Computed values

the gas-phase dissociative ionization e⁻ + TeO2F2 → TeOF2 + O⁺ + 2 e⁻ was studied in r2SCAN-D4//ωB97X-D3(BJ) (remark: not checked against measurements), where its thermodynamic threshold energy at 0 K equals 15.66 eV.
Within scalar-relativistic LDA, the isolated neutral Zr–I diatomic system (lowest-lying state found, measured from the free-atom dissociation limit) (remark: not checked against measurements) is found to have an interaction energy ΔE_int at 1.4 Å of 55.31 eV, an interaction energy ΔE_int at 1.5 Å of 37.06 eV, an interaction energy ΔE_int at 1.6 Å of 24.04 eV, an interaction energy ΔE_int at 1.8 Å of 8.279 eV, an interaction energy ΔE_int at 2 Å of 0.764 eV and an interaction energy ΔE_int at 2.2 Å of -2.633 eV.
Within DD-PBE0 on HSE06 geometries, Au_Ga in IGZO in P2/m, #10 (Ga and Zn ordered in rows, charge +1, spin 1/2, about Cs symmetry, nucleus: O with 2 Zn at 2.00 Å, 1 Ga at 2.10 Å and 1 Au at 2.24 Å, with the most spin) is found to have a Fermi contact hyperfine coupling a_iso of ¹⁷O of -60.7 MHz, a ¹⁷O dipolar hyperfine coupling T (A∥ = a_iso + 2T) of -87.4 MHz, a ¹⁷O quadrupolar coupling constant CQ of -10.9 MHz and a net unpaired spin inside the atomic Voronoi polyhedron of 0.545 electrons.
Se-substituted GaAs (F-43m, As-site dopant fraction 6.25%, dopant concentration 1.4×10²¹ cm⁻³) (neutral dopants arranged periodically, fixed undoped r2SCAN cell, without spin-orbit interaction) was studied in r2SCAN (remark: not checked against measurements), where its L-valley energy relative to the conduction band minimum in the undoped host equals 0.411 eV and its Δ(EL − Ec) of the L conduction valley on doping equals 0.062 eV.
Within r2SCAN, an In atom (bonded to 5 O; 2.97 Å from the defect) at an O vacancy holding one H (charge -1; as H on metal; the missing O was bonded to 2 In and 1 Ga; nearest metals Ga at 2.0 Å, In at 2.7 Å, In at 3.0 Å, In at 3.1 Å and In at 3.4 Å) in amorphous indium gallium zinc oxide with an atomic ratio of In:Ga:Zn = 10:1:1 (remark: such values missed their lab check, which had only other elements; a learned potential made the glass; it may ionize in a larger cell; metals trap two of the electrons, and in HSE06 such forms are almost never as stable as charge +1; includes a lasting rearrangement of the glass) is found to have a ¹¹⁵In nuclear quadrupole coupling constant (C_Q) of 138 MHz and a ηQ of 0.78.
Within r2SCAN, the CsCl-type NiAl(110) / L12 Al3Sc(111) junction (stacking from bottom to top, 10:4 coincidence cell, strain ≤ 0.6%, close-packed rows rotated by 6° from one crystal to the next) (remark: this method missed its lab check; an idealized interface) is found to have a work of adhesion between NiAl (bottom) and Al₃Sc (top) of 2.40 J m⁻².
a vacant C site near the SiO₂/4H-SiC interface, SiO₂ on both polar faces (within the 4H-SiC layer, 1.3 Å from its Si-polar (0001) face adjoining SiO₂ at interface 1, site bonded to 4 Si) was studied in HSE06 (remark: one site in one model; the defect moves or rebonds away from this site), where its net spin moment, q = +1 equals 1 Bohr magnetons, its nearest Si–Si spacing across the vacancy for q = +1 equals 3.11 angstrom and its maximum Hirshfeld spin moment on a single atom (Si), charge state +1 equals 0.45 Bohr magnetons.
Within r2SCAN+rVV10 on rev-vdW-DF2 geometries, an ordered monolayer of the thiol C10H5F17S (R-SH → RS* + H*, R = 1H,1H,2H,2H-perfluorodecyl, H* on a surface anion) on bare monoclinic HfO2(001) (3.79 molecules per nm², 1 per cell) (remark: this kind of calculation missed its lab check; such changes were mostly too negative) is found to have a ΔΦ (vacuum level shift, no band bending) of 0.42 eV.
P_Si in zincblende GeSi in F4̄3m, #216 (ordered structure, +1 charge state, defect concentration 1×10²⁰ cm⁻³, electron-phonon scattering neglected) was studied in r2SCAN + T-matrix and Boltzmann transport (remark: this method missed its lab check on dopants that give free carriers; the real, disordered material conducts heat much less well), where its phonon thermal conductivity kph at 300 K for a Casimir length of 20 nm equals 9.95 W m⁻¹ K⁻¹, its phonon thermal conductivity kph at 300 K for a Casimir length of 100 nm equals 27.1 W m⁻¹ K⁻¹ and its phonon thermal conductivity kph at 300 K for a Casimir length of 1000 nm equals 65.4 W m⁻¹ K⁻¹.
Within HSE06 on r2SCAN geometries, the I2 stacking fault on (0001) in indium nitride in P6₃mc, #186 (stretched by 3% perpendicular to the plane, with the work term for that constant stress included) is found to have an electron potential-energy step across the fault, towards the cation face of -0.161 eV.
a free-standing (100) film of 8 cation layers cut from tetragonal (P42/nmc) ZrO2 (indexed on a 3.6 × 3.6 × 5.2 Å cell, with 2 × (O replaced by 2 F) on each face per 37 Å² cell) was studied in one-shot HSE06 on r2SCAN+rVV10 orbitals and geometries (remark: this method missed its lab check; the k-mesh can miss a band edge), where its depth of the bulk valence band maximum below the average of the two surface vacuum levels equals 10.54 eV.
Within rev-vdW-DF2, Si-terminated IrSi(011) bearing a CO adlayer (axes b < a < c) (surface cell area 1.57 nm²) (remark: not checked against measurements) is found to have an average adsorption energy per adsorbate at a coverage of 0.6 nm⁻² (negative if bound) of -1.51 eV, an average adsorption energy per adsorbate at a coverage of 2.5 nm⁻² (negative if bound) of -1.44 eV, an average adsorption energy per adsorbate at a coverage of 5.1 nm⁻² (negative if bound) of -1.44 eV, an average adsorption energy per adsorbate at a coverage of 10.2 nm⁻² (negative if bound) of -1.09 eV and an average adsorption energy per adsorbate at a coverage of 12.7 nm⁻² (negative if bound) of -0.83 eV.
Taᵢ in GaAl₇N₈ in Cm, #8 (atomically ordered alloy, growth limit most favourable to defect formation, tantalum chemical potential of -1.4 eV measured from the element) was studied in r2SCAN with HSE06 band edges (remark: a lower state may be missing; an unsure finite-size correction; the guest may have taken a host atom's site; not checked against measurements), where its formation energy at the VBM for charge state +4 equals 1.10 eV.
Within ωB97M-V//ωB97X-D3(BJ), gaseous SiF3(StBu) (name: (tert-butanethiolato)trifluorosilane) is found to have a S 3p component of the MO emptied upon vertical ionization of 85 %, a C 2p component of the MO emptied upon vertical ionization of 5 % and a root-mean-square (RMS) radius of the orbital from which the electron is removed in vertical ionization of 1.5 angstrom.
An O atom (bonded to H and C) of intact adsorbed EtCOOH on clean α-Al₂O₃(0001) (surface coverage 0.73 nm⁻²) was studied in HSE06 ΔSCF on r2SCAN+rVV10 geometries (remark: at best metastable, as a reacted form is lower; less sure, as electrons probably drifted into a level that the hole pulls down), where its O 1s core-level binding energy (CLBE, from the surface's pre-adsorption vacuum level, aligned to one measured peak) equals 541.11 eV and its ΔEB(O 1s) relative to the substrate line equals 5.88 eV.
Within PBEsol, the band of the bend of OH bonded to Hf and Si (one mode per cell) at the reacting site after the step O-H* + HfCl4 → O-HfCl3* + HCl on amorphous SiO2 with 4.1 OH per nm² (1.5 nm² cell) (remark: not checked against measurements; one small patch, and a learned potential made the glass; the product may have lower forms) is found to have an infrared intensity I⊥ (per cell, field perpendicular to the surface plane) of 90 km/mol.
Within HSE06, the monoclinic (P21/c) phase of HfO₂ doped with Ce at 12.5% of cation sites in a planar arrangement filling adjacent cation layers in sequence, perpendicular to the polar phase's c axis (no external stress, supercell composition Hf₂₈Ce₄O₆₄) (remark: not checked against measurements) is found to have a minimum pseudocubic lattice parameter of 5.180 angstrom, a length of the middle pseudocubic axis of 5.213 angstrom and a largest pseudocubic lattice parameter of 5.359 angstrom.
Within LAK + defect scattering theory, Ag_Au in gold in Fm3̄m, #225 (remark: spin-orbit coupling would change it) is found to have a dρ_0/dc (c → 0) of 0.347 μΩ cm per at.%.
Znᵢ in ZB gallium arsenide (defect charge of +2) was studied in HSE06, where its Zn–As distance to the 4 nearest As neighbors equals 2.51 angstrom, its k_stretch(Zn–As) for the 4 nearest As atoms equals 3.3 eV/Å², its Zn–Ga distance to the 6 nearest Ga neighbors equals 2.93 angstrom and its k_stretch(Zn–Ga) for the 6 nearest Ga atoms equals 1.6 eV/Å².
Within transition-state theory on optB88-vdW//r2SCAN+rVV10 (no better than guessing on published processes), the initial uptake of dichlorobis(cyclopentadienyl)hafnium after the inhibitor aniline (100 Pa; a layer with a one-molecule gap in each cell wherever it stays) on bare tungsten(110) versus amorphous SiO₂, OH coverage 4.1 nm⁻² (under 10 Pa of precursor) (remark: r2SCAN+rVV10 missed its lab check on sticking probabilities; first steps on ideal surfaces, not a film's selectivity; one patch of a glass that a learned potential made; the limits are for a further step that takes 1 s or no time; the reference surface relaxed to a lower form; the slab has a lower form; this approach missed its lab check on selectivity; uptake on SiO2 may be too low; uptake on W(110) may be too high) is found to have a lower bound on log10 of the ratio of uptake rates, W(110) to SiO₂, at 150 °C of -0.1, a lower bound on log10 of the ratio of uptake rates, W(110) to SiO₂, at 250 °C of -1.0, a lower bound on log10 of the ratio of uptake rates, W(110) to SiO₂, at 350 °C of -2.7, an upper limit of log10 of the uptake rate on W(110) over that on SiO₂ at 150 °C of 1.0, an upper limit of log10 of the uptake rate on W(110) over that on SiO₂ at 250 °C of 2.2 and an upper limit of log10 of the uptake rate on W(110) over that on SiO₂ at 350 °C of 3.0.
an isolated pair of neutral Br and Te atoms (lowest electronic state found, spin-unrestricted) was studied in scalar-relativistic r2SCAN, where its net number of unpaired spins at a separation of 2.2 Å equals 1 and its net number of unpaired spins at a separation of 2.4 Å equals 1.
Within r2SCAN + Kubo-Greenwood on PBEsol geometries, amorphous solid VSi₂ (liquid-quenched, without atomic vibrations) (remark: this method missed its lab check on glasses; such Si-rich glasses come out far too low; not fully relaxed; a learned potential made the glass) is found to have a residual electrical resistivity ρ_res of 208 micro-ohm cm.
aqueous [Ru(C2F3O2)(H2O)5]²⁺ (octahedral, doublet, ligand bound by 1 carboxyl O; ligand, in any protonation state: trifluoroacetate) was studied in ωB97M-V/SMD//B3LYP-D4 with 12 explicit outer waters, where its total IAO charge on the outer water molecules equals 0.80 e.
a layer of atomic H on the Cu(111) surface (H coverage of 9.9 atoms/nm²) was studied in rev-vdW-DF2 (remark: this method missed its lab check on pure metals), where its mean adsorption energy per H atom (H taken from gaseous ½ H2, negative if exothermic) equals -0.20 eV.